Simulation summary

[DFT (r2SCAN)] ScTlSSe (P-6m2, no. 187): formation energy = -1.54 eV per atom